DFT results

Task: estimate the PBE0-D3(BJ)/SMD//B3LYP-D4 result for the aqueous cleavage of the Si-O bond of Si(CH2Cl)(OH)2-OSiH3 (a cluster model of a low-k film or a silane's monolayer) by H3PO4 (3 further explicit waters, etchant at 1 mol/L, associative path) (remark: this method missed its lab check).
Answer: ΔGRC relative to isolated reactants (T = 25 °C) 12.3 kJ/mol, first transition-state free energy referenced to the reactants at infinite separation (silicon–oxygen bond formation, 25 °C) 55.8 kJ/mol, Gibbs energy of the addition intermediate at 25 °C measured from the isolated reactants 48.5 kJ/mol, Gibbs free energy ΔG at 25 °C of the second transition state, in which the Si–O bond breaks and H is transferred, referenced to infinitely separated reactants 71.8 kJ/mol and ΔG(separated reactants → product complex) at 25 °C 19.1 kJ/mol

Task: estimate the harmonic transition-state theory on RPBE//rev-vdW-DF2 result for RuOF₄* + AlH₃* → AlH₃F* + RuOF₃* on Ru(0001).
Answer: 200 °C forward rate constant per site at unit coverages, log10(k/s⁻¹) 8.9, 300 °C forward rate constant per site at unit coverages, log10(k/s⁻¹) 9.5, 400 °C forward rate constant per site at unit coverages, log10(k/s⁻¹) 9.8 and log10 of the backward rate constant in site⁻¹ s⁻¹ at 300 °C and unit coverages -13.6

Q: What does optB88-vdW//rev-vdW-DF2 give for ZrSi₂(130) (No. 63) (outer planes as cut: Si/Si/ZrSi/Si at depths of 0.0/1.5/1.7/2.7 Å, axes: 3.7 × 14.8 × 3.7 Å) (remark: not checked against measurements; the surface reconstructs far from this termination)?
A: The surface energy per unit area (at mid-range chemical potentials) is 1.67 J/m^2.

Task: estimate the HSE06 result for a H interstitial defect next to F substituting for O in baddeleyite-type HfO₂ (at the O site with 3 Hf neighbors (average distance 2.08 Å), spin moment 0 μB in the 0 charge state and 1 μB in the -1 charge state) (remark: one charge is never the lowest (negative U); the host also self-traps holes; such values missed their lab check).
Answer: spectral width of the emission at T = 0 K (h⁺ capture, initial q = -1) 0.54 eV

Q: What does r2SCAN give for one carbon atom introduced into the amorphous Ta₄N₅ structure (in one cell, at the highest saddle of the easiest endless path, with nearby atoms N 1.44, Ta 2.03, Ta 2.16, Ta 2.26, Ta 2.44 Å away) (remark: a learned potential made the glass)?
A: The net Bader charge of the carbon atom is -0.86 e, the estimated carbon partial volume v_C is 5.1 Å³ and the maximum host-atom displacement d_max (found for nitrogen) is 0.70 angstrom.

Q: What does r2SCAN give for an In atom (neighbours O at 2.03, 2.11, 2.14, 2.20 and 2.36 Å; nearest metal Ga at 3.15 Å; 2.75 Å from the defect) at an O vacancy (charge +1; the missing O was bonded to 3 In; nearest metals In at 2.0 Å, In at 2.2 Å, In at 2.8 Å, Ga at 3.3 Å and Ga at 3.9 Å) in amorphous multicomponent oxide with In, Ga and Zn cations in a mole ratio of 1:2:1 (remark: not checked against measurements; a learned potential made the glass; this method's Ga and In couplings were 30 to 70% too small in two measured radicals; the isotropic part lacks core polarization; this form is never the stable one in HSE06)?
A: The Fermi contact term for ¹¹⁵In is 120 MHz, the smallest-magnitude eigenvalue of the In-115 hyperfine matrix is 119 MHz, the A_mid(¹¹⁵In) (hyperfine principal value of intermediate magnitude) is 120 MHz and the largest-magnitude eigenvalue of the In-115 hyperfine matrix is 122 MHz.

Q: What does r²SCAN+rVV10 give for Ta(NMe2)5 adsorbed on amorphous SiO2 with 4.1 OH per nm² (coverage 0.69 per nm², intact) (remark: this method missed its lab check; one small patch, and a learned potential made the glass; the surface is metastable, as it has a lower form; at best metastable, as a reacted form is lower in r2SCAN+rVV10)?
A: The adsorption energy E_ads (negative = exothermic) is -1.18 eV.

Q: What does r²SCAN-D4//ωB97X-D3(BJ) give for the gas-phase dissociation HfCp(NH2)2 → Hf(NH2)2 + Cp (remark: not checked against measurements; the spin-orbit correction may lower a closed shell slightly too much)?
A: The BDE at 0 K is 4.59 eV.